Formula & Symmetry & System & Method & Result \\
\hline
Ge1 S1 Se1 & P2/m & - & PBE+D3(BJ) & lowest ω$_{opt}$(Γ) (< 0 if imaginary) 85.78 cm⁻¹ \\
Ag1 Cu2 Rh1 & Pmm2 & - & PET-OMat-S (machine-learned potential) & lowest ω$_{opt}$(Γ) (< 0 if imaginary) 88.65 cm⁻¹ \\
ordered Sc$_{0.75}$In$_{0.25}$N & C2/m & +0.75% biaxial strain in the (001) plane & DFT-PBE & lowest ω$_{opt}$(Γ) (< 0 if imaginary) 122.0 cm⁻¹; one-third of the trace of the high-frequency dielectric tensor 9.704; directionally averaged long-wavelength refractive index 3.115 \\
O2 Ti1 & P3$_2$21 & +0.8% biaxial strain in the (0001) plane & PET-OMAD-S (machine-learned potential) & lowest ω$_{opt}$(Γ) (< 0 if imaginary) 39.59 cm⁻¹ \\
Zn2In2O5 & P63/mmc & - & MACE-MPA-0 (machine-learned potential) & lowest ω$_{opt}$(Γ) (< 0 if imaginary) 34.62 cm⁻¹ \\
AlBNP & P3m1 & at 5 GPa & DFT-PBE & lowest ω$_{opt}$(Γ) (< 0 if imaginary) 181.1 cm⁻¹ \\
Sc4In3N7 & R3m & - & PET-OMAD-S (machine-learned potential) & lowest ω$_{opt}$(Γ) (< 0 if imaginary) 65.74 cm⁻¹ \\
Cl2 I1 K3 & P-6m2 & - & DFT (LDA) & lowest ω$_{opt}$(Γ) (< 0 if imaginary) 56.35 cm⁻¹ \\